MS-B86bl gives a neutral Sn interstitial in AuIn2Sn2Sb [R-3m] (24-atom cell) (remark: doubtful: the cells may differ in a second way, such as a distortion that only some of them made, so their differences needn't come from the stated change) a density of electronic states g(E) within roughly 0.4 eV on either side of the Fermi level of 0.423 states/eV per atom. DFT (LDA) predicts that Pb on the Zn site in ilmenite-type zinc metagermanate [R-3, #148] (1/8 substitution) (remark: doubtful: it includes the strain energy of another functional's geometry) has a substitution energy E_sub of 2.81 eV. DFT-PBEsol gives a (110) film of PtAuGa2 (≈9-Å-thick layer, indices in the ordered crystal's lattice basis) a calculated E_gap of 0.00 eV. hybrid DFT (HSE06) gives Hg2Zn4S3Se3 [P1, #1] a calculated largest spacing between adjacent energy levels near the Fermi level of 1.419 eV and a calculated energy gap between occupied and unoccupied states of 1.419 eV. DFT-PBEsol predicts that neutral interstitial Li in Cs2LiBi [Cmcm, #63] (32 atoms per supercell, pure elements as reference) has a formation enthalpy of 0.72 eV. DFT-PBEsol gives the (110) facet of VNiGa2 [P4/mmm, #123] (5.7 Å thick film) (remark: doubtful) a γ_surf of 1.67 J/m2. HISS predicts that Zn on the Cd site (site 2 of 3) in Cd5HgO6 [C2/m, #12] (1/15 substitution) (remark: doubtful: the average over energy may be far from the value at the Fermi level itself, and can even change the other way) has a density of electronic states g(E) within roughly 0.4 eV on either side of the Fermi level of 0.004 states/eV per atom. DFT-PBEsol predicts that the (010) facet of Ti2W [P2_1/m, #11] (6.7 Å thick film) has a density of electronic states g(E) within roughly 0.2 eV on either side of the Fermi level of 1.421 states/eV per atom.